compound	space group	method	V0 (MLIP-relaxed structure) [Å³ per atom]	ML-potential energy of formation for structures optimised with the same potential [eV atom⁻¹]	ΔE_MLIP vs. competing phases (all phases MLIP-relaxed) [meV/atom]
SrSc2SiO6	C2/c	the learned potential PET-MAD, at its own relaxed structure and not DFT's	13.73	-3.375	205
SrMo2O6	P-1, No. 2	the learned potential PET-MAD, at its own relaxed structure and not DFT's	14.33	-2.428	124